Computed values

R-phase FeBiO3
functional: HSEsol
remark: not the ground state
maximum atom-resolved spin moment: 4.236 μ_B
measured: ordered moment 3.75 μB (R3c, for Fe)

RuIrO4 (space group P-421m), neutral Ir vacancy, 24-atom cell
functional: PBEsol
electronic density of states near the Fermi level (within about 0.4 eV): 0.556 states/eV per atom

cubic SrF2(311) surface (space group Fm-3m), 8.8 Å thick layer
functional: PBE
E_surf: 0.9 J m-2
measured: SrF2 (fluorite, Fm-3m): surface energy 0.356 J/m² (controlled cleavage)

Sb2STe2 (space group C2/m), free-standing 2D crystal, thickness of 2 layers
functional: PBE+D3(BJ)
cleaving energy: 0.5 J m-2